Simulation summary

the reaction Pt(CH3)2(CO)2* → Pt(CH3)2(CO)* + CO* on Si-terminated PtSi(011) (axes b < a < c) precovered with 17.7 Pt per nm², 1.58 nm² cell by RPBE//rev-vdW-DF2 (remark: the clean surface's value is doubtful) => E_TS(covered) − E_TS(clean), both relative to the gas phase -1.11 eV
Mg3CdTe4 (P-43m), Ga_Cd, chemically ordered alloy, growth conditions giving the lowest formation energy, Δμ(Ga) = 0 eV, Δμ(Cd) = -0.2 eV with respect to elemental Ga and Cd by r²SCAN+rVV10 with HSE06 band edges (remark: not checked against measurements) => formation energy E_f of the defect with charge +1 for a Fermi level at the top of the valence band -0.98 eV, formation energy E_f of the defect with charge -1 for a Fermi level at the top of the valence band 3.21 eV
substitutional F at the O site in a-InGaZnO with In:Ga:Zn = 10:1:1, mean across sites by DD-PBE0 + transition-state theory with r²SCAN prefactors (remark: a learned potential made the glass; not checked against measurements; a lower hop is often missed; one hop doesn't show how mobile it is) => log10 of the F hopping rate in s⁻¹ over the lowest barrier, charge state +1, at 100 °C -10.1, log10 of the F hopping rate in s⁻¹ over the lowest barrier, charge state +1, at 250 °C -3.4, log10 of the F hopping rate in s⁻¹ over the lowest barrier, charge state +1, at 400 °C 0.3
CHCCHCHCO adsorbed on the Ir(100) surface by RPBE//rev-vdW-DF2 (remark: the same calculation in rev-vdW-DF2 missed its lab check) => formation energy referenced to gas-phase CH4, H2O and H2 6.04 eV